At the PBEsol level, NiAg₃In₈ (space group P422) (remark: doubtful: it includes the strain energy of another functional's geometry) shows an alloy formation enthalpy from the I4/mcm parent compounds AgIn₂ and NiIn₂ of 15.44 meV atom⁻¹.